* cubic Al3Ir (space group Pm-3m, No. 221), Ni_{Ir}, 1/8 substitution: revTPSS density of states within about 0.4 eV of the Fermi level 0.294 states/eV per atom
* monoclinic CdFe2HfRe2 (space group Pm, No. 6): AM05 density of states within about 0.4 eV of the Fermi level 0.922 states/eV per atom, spin polarisation near the Fermi level -3.57 %, largest spin moment on one atom 1.647 μB
* orthorhombic ErPt5 (space group Cmmm, No. 65): PBEsol density of states within about 0.4 eV of the Fermi level 1.435 states/eV per atom, spin polarisation near the Fermi level -54.84 %, largest spin moment on one atom 2.536 μB
* hexagonal Mn2Ti (space group P63/mmc, No. 194): PBE density of states within about 0.4 eV of the Fermi level 1.334 states/eV per atom
* orthorhombic NiPtSi2 (space group Pmn21, No. 31), neutral Si_{Pt}, 32 atoms per supercell: PBE density of states within about 0.4 eV of the Fermi level 0.351 states/eV per atom
* monoclinic CoPt3Si4 (space group Pm, No. 6), neutral V_{Si} (next to 1 Co and 5 Pt), 32 atoms per supercell: PBE density of states within about 0.4 eV of the Fermi level 0.295 states/eV per atom
* TiNbCN (space group I-4m2): PBE+D2 density of states within about 0.4 eV of the Fermi level 0.350 states/eV per atom
* cubic C3NZr4 (space group Pm-3m, No. 221): PBE density of states within about 0.4 eV of the Fermi level 0.198 states/eV per atom
* monoclinic GeSi3Ti4 (space group P2/m, No. 10), neutral V_{Si} (site 2 of 3), 32 atoms per supercell: PBEsol density of states within about 0.4 eV of the Fermi level 0.664 states/eV per atom
* tetragonal Co4Hf5Ni (space group P4/mmm, No. 123), Sc_{Hf} (site 3 of 3), doped with 20% scandium: MS2 (remark: doubtful) density of states within about 0.4 eV of the Fermi level 0.592 states/eV per atom, net spin moment of the cell 4.165 μB, largest spin moment on one atom 1.342 μB
* Hf2Si (space group I4/mcm), neutral H interstitial, 24-atom cell: RPBE density of states within about 0.4 eV of the Fermi level 0.390 states/eV per atom
* ZrSe3 (space group P21/m), neutral Se interstitial, 32-atom cell: PBE+D3(BJ) density of states within about 0.4 eV of the Fermi level 0.164 states/eV per atom
* AlB₃P₂Sb₂ (space group #35), substitutional Zn on the B site (next to 2 P and 2 Sb), sublattice concentration 1/12: PBEsol density of states within about 0.4 eV of the Fermi level 0.147 states/eV per atom
* tetragonal CsMn2P2 (space group I4/mmm, No. 139), Cu_{Mn}, doped with 10% copper: PBE density of states within about 0.4 eV of the Fermi level 0.689 states/eV per atom, spin polarisation near the Fermi level -53.41 %, net spin moment of the cell 14.45 μB, largest spin moment on one atom 2.214 μB
* hexagonal S4VW (space group P-6m2, No. 187), neutral Li_{i}, 24 atoms per supercell: rev-vdW-DF2 (remark: doubtful: the cells may differ in a second way, such as a distortion that only some of them made, so their differences needn't come from the stated change) density of states within about 0.4 eV of the Fermi level 0.339 states/eV per atom
* monoclinic Pt3Si4Zr (space group Pm, No. 6), neutral V_{Pt} (site 1 of 3), 32 atoms per supercell: PBE density of states within about 0.4 eV of the Fermi level 0.396 states/eV per atom
* NbReSi (space group P31m): LAK density of states within about 0.4 eV of the Fermi level 0.526 states/eV per atom
* orthorhombic Ge3Ta5 (space group Fmmm, No. 69), neutral V_{Ta} (4-fold site), 32 atoms per supercell: WC density of states within about 0.4 eV of the Fermi level 0.393 states/eV per atom
* trigonal Pt3SSe5 (space group P3m1, No. 156), Cl_{Se} (site 4 of 5), doped with 20% chlorine: PBE+D3(BJ) density of states within about 0.4 eV of the Fermi level 0.440 states/eV per atom
* rhombohedral C3NbSi2 (space group R3, No. 146): r²SCAN density of states within about 0.4 eV of the Fermi level 0.229 states/eV per atom
* orthorhombic Co3Fe2Ni2Pt (space group Fmm2, No. 42): PBEsol density of states within about 0.4 eV of the Fermi level 1.047 states/eV per atom, spin polarisation near the Fermi level -44.95 %, largest spin moment on one atom 2.603 μB, energy of mixing from FePt2Ni and FeCo2Ni in the Pmm2 structure -8.274 meV/atom
* orthorhombic Al2Cu (space group Cmcm, No. 63): r²SCAN density of states within about 0.4 eV of the Fermi level 0.329 states/eV per atom
* tetragonal Al3CuRu (space group I4mm, No. 107), Pb_{Al} (next to 2 Al, 4 Cu and 4 Ru), 1/15 substitution: PBEsol (remark: doubtful) density of states within about 0.4 eV of the Fermi level 0.353 states/eV per atom
* rhombohedral GeSi3 (space group R-3m, No. 166), neutral Si_{Ge}, 32 atoms per supercell: r²SCAN density of states within about 0.4 eV of the Fermi level 0.440 states/eV per atom